At the r2SCAN meta-GGA level, a hexagonal Ga$_2$InPd$_3$(20-21) slab in P6/mmm, #191 shows a surface energy of 1.18 J/m2.

At the r2SCAN+U+rVV10 level, the (001) surface of Ba2VO4 in P21/c shows a surface energy of 0.74 J/m2.

At the r2SCAN meta-GGA level, an orthorhombic BiMo$_8$O$_{48}$Sc$_{15}$(010) slab in Fmm2, #42 shows a surface energy of 0.82 J/m2.

According to r2SCAN meta-GGA, a monoclinic Ca$_5$N$_6$Si$_2$(112) slab in C2/c, #15 has a surface energy of 1.23 J/m2.

At the r2SCAN+rVV10 level, an orthorhombic SeTe$_4$Zn$_5$(100) slab in Imm2, #44 shows a surface energy of 0.45 J/m2.

At the r2SCAN+rVV10 level, an orthorhombic CaMgPd(101) slab in Pnma, #62 shows a surface energy of 0.93 J/m2.

At the DFT (PBEsol) level, an orthorhombic AlHf$_4$N$_2$(001) slab in Cmcm, #63 shows a surface energy of 2.11 J/m2.

According to r2SCAN+rVV10, the (10-10) surface of Rb2PtC2 in P-3m1 has a surface energy of 0.33 J/m2.

At the r2SCAN+rVV10 level, a tetragonal O$_{11}$Pb$_9$Ti(212) slab in P4, #75 shows a surface energy of 0.46 J/m2.

According to r2SCAN meta-GGA, an orthorhombic Au$_2$BaIn$_2$(201) slab in Pnma, #62 has a surface energy of 0.71 J/m2.

According to r2SCAN+rVV10, a cubic CLuRh$_3$(211) slab in Pm-3m, #221 has a surface energy of 2.48 J/m2.

According to r2SCAN meta-GGA, the (110) surface of TiRh in P4/mmm has a surface energy of 2.09 J/m2.

At the r2SCAN+rVV10 level, an orthorhombic K$_2$Se$_2$Zn(100) slab in Ibam, #72 shows a surface energy of 0.39 J/m2.

At the r2SCAN meta-GGA level, a monoclinic molybdenum(IV) oxide(11-1) slab in P2$_1$/c, #14 shows a surface energy of 1.73 J/m2.

According to r2SCAN meta-GGA, an orthorhombic Cu$_6$In$_6$Sm(001) slab in Immm, #71 has a surface energy of 1.06 J/m2.

At the r2SCAN meta-GGA level, a trigonal Cu$_2$GeS$_4$Sr(01-11) slab in P3$_2$21, #154 (remark: may be polar) shows a surface energy of 0.59 J/m2.

According to r2SCAN+rVV10, a hexagonal CdMoN$_2$(10-15) slab in P6$_3$mc, #186 has a surface energy of 1.58 J/m2.

According to r2SCAN+rVV10, a rhombohedral Ge$_7$SnTe$_8$(01-15) slab in R3m, #160 has a surface energy of 0.37 J/m2.

According to DFT (PBEsol), a tetragonal pentaniobium trisilicide(211) slab in I4/mcm, #140 has a surface energy of 2.77 J/m2.

At the r2SCAN meta-GGA level, a cubic Ge$_{15}$NbO$_{48}$Sr$_{16}$(111) slab in Fm-3m, #225 shows a surface energy of 1.39 J/m2.

At the r2SCAN+rVV10 level, the (010) surface of NdGaTe2 in Cmcm shows a surface energy of 0.50 J/m2.

At the r2SCAN meta-GGA level, a monoclinic F$_4$Li$_2$Zn(11-1) slab in C2/m, #12 shows a surface energy of 0.45 J/m2.

According to r2SCAN meta-GGA, an orthorhombic AlNbNi(211) slab in Amm2, #38 has a surface energy of 2.44 J/m2.

According to r2SCAN meta-GGA, a triclinic Al$_8$In$_3$NdSb$_{12}$(100) slab in P1, #1 has a surface energy of 0.61 J/m2.